DFT results

We ran HSE06 on NaBa2RuO6 in Fm-3m, #225 (remark: doubtful: it includes the strain energy of another functional's geometry) and found that its formation energy is -1.72 eV per atom.

We ran TM on an ultrathin sheet of In2Sb2Se3Te3 in P1, #1 (1L) (remark: doubtful: it includes the strain energy of another functional's geometry) and found that its formation energy is -0.25 eV per atom.

We ran r2SCAN+SOC on Pt5Pd in P4/mmm (remark: doubtful: it includes the strain energy of another functional's geometry) and found that its formation energy is -0.01 eV per atom.

We ran r²SCAN on LaRh2Zn5 in Immm, #71 and found that its formation energy is -0.43 eV per atom.

When InGaSSe in Cm, #8 is calculated with r2SCAN+D4 (remark: doubtful: it includes the strain energy of another functional's geometry), the formation energy is -0.67 eV per atom.

We ran r2SCAN+rVV10 on CsRbMnI6 in F-43m, #216 and found that its formation energy is -1.33 eV per atom.

When Mo4CrW3Mn4Al4 in P-43m, #215 is calculated with SevenNet-0 (machine-learned potential) (remark: not the ground state), the formation energy is -0.12 eV per atom.

We ran r²SCAN on CdZn3Se3Te in P3m1 and found that its formation energy is -0.70 eV per atom.